compound  space group  system  theory  G (small strain) [GPa]
CuAl$_2$ (copper dialuminide)  I4/mcm, No. 140  C16 structure, in shear on (110) along [1-11], other stresses relaxed  DFT (r2SCAN)  54
TiB$_2$ (titanium diboride)  P6/mmm, No. 191  AlB2-type structure, in shear on (0001) along [1-100], other stresses relaxed  DFT (r2SCAN)  266
TiN (titanium nitride)  Fm-3m, No. 225  in shear on (111) along [11-2], other stresses relaxed  DFT (r2SCAN)  223
BaF2  Fm-3m  fluorite-type structure, in shear on (111) along [11-2], other stresses relaxed  DFT (r2SCAN)  25.2